LAK on r2SCAN geometries predicts that an O atom (bonded to 2 In and 1 Ga; to 3 In and 1 Ga without the defect; 2.49 Å from the defect) at an O vacancy (charge 0; the missing O was bonded to 3 In and 1 Ga; nearest metals In at 1.7 Å, In at 2.2 Å, Ga at 2.2 Å, In at 2.3 Å and Ga at 3.5 Å) in amorphous-phase InGaZnO$_4$ (remark: such values missed their lab check; a learned potential made the glass; it may ionize in a larger cell) has a quadrupole coupling C_Q of ¹⁷O of 6.06 MHz.